Computed values

Formula  System  Functional  Remark  Result
ordered WS₀.₅Se₁.₅  2D sheet  PBE0@PBE  -  calculated bandgap 2.69 eV
Ruddlesden-Popper Sr₂TiO₄  at 6 gigapascals  GLLB-SC  doubtful  effective mass of electrons 0.75 m_0